Computed values

Compound & Method & Remark & Result \\
\hline
Ag2F(01-11) [P-3m1] on top of ZrS3(001) [P21/m] & r2SCAN+rVV10 & this method failed a lab check: work of separation & W_sep 0.557 J/m^2 \\
Pt3Ge(112) [I4/mcm] on top of Pb2O3(100) [P21/c] & r2SCAN+rVV10 & this method failed a lab check: work of separation & W_sep 1.40 J/m^2 \\
I4/mmm TiAl3(001) on Fd-3m ZnRh2O4(100) & r2SCAN+rVV10 & this method failed a lab check: work of separation & W_sep 5.34 J/m^2 \\
NiAl in contact with InAs(100) & DFT (r2SCAN) & - & interfacial energy 1.19 J/m^2 \\